intermetallic FeAuZn in P4/nmm by DFT-r2SCAN => density of states within about 0.4 eV of the Fermi level 0.458 states/eV per atom, spin polarisation near the Fermi level -40.80 %, largest spin moment on one atom 2.828 μB
MgTi5 in P-6m2, (11-20) surface, 8.8 Å film by HISS => calculated band gap 0.00 eV
(11-20) intermetallic Nb4V2Mo3 surface in P-3m1, thickness t = 9.0 Å by TM (remark: doubtful) => density of states within about 0.2 eV of the Fermi level 1.115 states/eV per atom
Ti2TeSe6 in C2/m, two-dimensional crystal, number of layers: 3 by HSE12 => calculated band gap 0.80 eV
manganese palladium phosphide MnPdP in P31m, neutral phosphorus monovacancy (9-fold site), supercell size: 27 atoms, reference: pure elements by SevenNet-l3i5 (machine-learned potential) => formation energy 2.18 eV
Pt4GaSi in P4/mmm, Ge substituting for Ga, 1 in 4 by MS-PBEl (remark: doubtful) => density of states within about 0.4 eV of the Fermi level 0.233 states/eV per atom
(001) intermetallic IrCo surface in Pnma, thickness t = 10.3 Å by r2SCAN+rVV10 => density of states within about 0.2 eV of the Fermi level 0.990 states/eV per atom, spin polarisation near the Fermi level -10.78 %, largest spin moment on one atom 2.193 μB
WC-type ruthenium monoboride, boron-site nitrogen, doped with 5.56% nitrogen by DFT-PBEsol => density of states within about 0.4 eV of the Fermi level 0.306 states/eV per atom
tin mercury sulfide Sn2HgS3 in I4/mmm, (110) slab, thickness t = 11.5 Å by r2SCAN+SOC => calculated smallest direct gap 1.175 eV
(10-10) intermetallic TiNi3Zn2 surface in P-3m1, thickness t = 3.5 Å by HISS => density of states within about 0.2 eV of the Fermi level 0.272 states/eV per atom
(100) intermetallic Ba3Sr2Pd surface in Immm, thickness t = 8.7 Å by MS-PBEl => calculated band gap 0.00 eV
YPdZn4 in F-43m, Ta substituting for Y, 1 in 4 by DFT-PBEsol => substitution energy 2.07 eV
tantalum vanadium carbide Ta6VC7 in R-3m, tantalum-site tungsten (site 1 of 3), doped with 5.56% tungsten by DFT-PBEsol => density of states within about 0.4 eV of the Fermi level 0.359 states/eV per atom
GeSi6C in R3m, (11-20) surface, 5.5 Å film by r2SCAN+SOC => work function 5.08 eV
InGa7P2As6 in Cmm2, neutral Ga interstitial, 32-atom cell, from the pure elements by DFT-HSE06 (remark: doubtful: it includes the strain energy of another functional's geometry) => formation energy 3.68 eV
Zn6SeTe5 in Pm, neutral zinc antisite on the tellurium site (site 2 of 5), supercell size: 24 atoms, reference: pure elements by DFT-PBEsol => formation energy 3.21 eV